| Formula | Symmetry | Case | Method | Remark | Result |
|---|---|---|---|---|---|
| monoclinic Sc₆Se₂S₃ | C2/m, no. 12 | - | r²SCAN | - | formation enthalpy -1.80 eV per atom |
| triclinic Ge₄Se₃S | P1̄, no. 2 | Ge-site Hf (Hf_Ge), site 2i at 0.24 0.62 0.62, in the growth that favours it most | r²SCAN+rVV10 with HSE06 band edges | further charges may be stable | midgap formation energy 2.93 eV |